Hf(OtBu)4 adsorbed on bare TiN(100), molecular adsorption, coverage 0.56 nm⁻²; r2SCAN+rVV10; shortest adsorbate–surface O–Ti distance 2.23 Å; shortest adsorbate–surface Hf–N distance 2.00 Å; largest change in hafnium-oxygen bond length on adsorption 0.176 Å; largest change in carbon-oxygen bond length on adsorption 0.022 Å; largest change in C-C bond length on adsorption 0.010 Å